decomposition of chemisorbed or physisorbed Al(C₂H₅)₃F to surface-bound Al(C₂H₅)₃ and F on Al/Ir-terminated IrAl(110) by RPBE//rev-vdW-DF2 (remark: a bond is so stretched that an adsorbate may be little more than its pieces) → transition-state energy relative to the adsorbed reactant 1.15 eV
amorphous SiO2 with 4.1 OH per nm², reaction O-H* + Hf(OiPr)4 → O-Hf(OiPr)3* + iPrOH (Hf(OiPr)4 = tetraisopropoxohafnium) at a full inhibitor layer of (dimethylamino)trimethylsilane (bound by SiMe3(NMe2) + H* → SiC3H9* + C2H7N; 2.8 per nm²), less one molecule per cell,, 1.45 nm² cell by ωB97M-V//r²SCAN+rVV10 (remark: not checked against measurements; from a constrained structure, not a true saddle; one patch of a glass that a learned potential made; the slab has a lower form) → apparent barrier (transition state vs. separated reactants) -0.86 eV, ETS(inhibited) − ETS(uninhibited), each at its best site 0.40 eV
α-wolfram, migration of the In(W)–V(W) pair, path: the lowest for long-range travel by DFT-PBEsol (remark: this method missed its lab check) → ΔP_min, lowest principal value of the transition-state elastic dipole tensor less the orientational average of the ground-state one (P > 0 for expansion) -3.8 eV, second-largest eigenvalue of the migration dipole tensor P_sad − ⟨Pgs⟩, ground state averaged over its orientations, positive sign for dilation 1.6 eV, ΔP_max, largest principal elastic dipole of the transition state after subtracting the orientation-averaged ground-state dipole (positive for dilatation of the crystal) 6.4 eV
amorphous indium gallium zinc oxide with an atomic ratio of In:Ga:Zn = 2:2:1, O atom (bonded to 1 In, 1 Ga and 2 Zn at 1.87 to 2.33 Å), quenched, defect-free, sample ID 6 by LAK on r²SCAN geometries (remark: such values missed their lab check; a learned potential made the glass) → ¹⁷O quadrupole coupling C_Q (eQV_zz/h) 3.81 MHz
Sr₃Ti₂O₇ in the Ruddlesden-Popper structure, pseudomorphic (001) layer, in-plane strain εxx = εyy = -1%, I4/mmm, indexed on the ideal RP cell with b ≥ a by r²SCAN+rVV10 (remark: not checked against measurements) → a 3.852 angstrom, cell parameter along the b axis 3.852 angstrom, unit-cell dimension c 20.430 angstrom, V/f.u. 151.54 Å³, avg. ∠M–X–M (X = anion linking MX₆ octahedra) 178.6 deg
Ir adatom on a free-standing 1H-MoS₂ monolayer with two neighbouring V_S2 column vacancies, top and bottom S missing in each by HSE06+rVV10 on r²SCAN+rVV10 geometries (remark: not checked against measurements; a trap on the path costs more to leave; assumes that the spin changes freely; leaving the opening costs more) → barrier to cross the sheet from its landing position 0.51 eV
free-standing fluorite (Fm-3m) CeO₂(100) slab with 6 cation layers, H₂O coverage of 3 per 29 Å² on each side by PBEsol on r²SCAN+rVV10 geometries (remark: not checked against measurements; some molecules are loosely bound and turn easily; sensitive to the arrangement of H) → absolute electrostatic potential energy difference between the vacuum regions on either side of the slab 0.28 eV
AlB2-type titanium diboride, r2SCAN-optimized geometry by LAK → Fermi velocity averaged over the Fermi surface 6.71 ×10⁵ m/s
gaseous In(OMe)3, name: trimethoxoindium by ωB97M-V without VV10//ωB97X-D3(BJ) (remark: not checked against measurements) → mean static electronic polarisability 12.7 Å³
bare NiSi(010), in the setting Pnma, whose b is the shortest axis, C atom (in CH3Zn; bonded to 3 H and Zn, and to Ni of the surface) of reacted ZnMe2 (split into CH3Zn (on Ni and Si) and CH3 (on Si)), coverage 0.89 per nm² by r²SCAN ΔSCF on r²SCAN+rVV10 geometries (remark: its lab check passed, but had no case like this; the thin slab distorts; the surface is metastable, as it has a lower form; other products may be lower) → C 1s binding energy (referenced to the Fermi level, calibrated to one measured line) 283.26 eV
gas-phase ion-pair formation e⁻ + MoO2(acac)2 → MoO2(acac)⁺ + acac⁻ + e⁻, acac: acetylacetonato by ωB97M-V//ωB97X-D3(BJ) (remark: not checked against measurements) → 0 K thermochemical threshold energy 7.60 eV
supported Al_3 cluster on 1L PtSe₂ (1T polytype), lowest-energy structure found, unreacted with the surface by rev-vdW-DF2 (remark: the same calculation in r2SCAN+rVV10 missed its lab check; rests on an intact structure that is metastable against reacting with the surface; the flat form isn't level) → energy per atom to break the cluster up completely into isolated adatoms on the surface 0.18 eV, dissociation energy for loss of one atom as an isolated adatom 0.47 eV, per-atom energy with the bulk metal as zero 1.13 eV, binding energy per atom relative to free atoms (positive = bound) 2.22 eV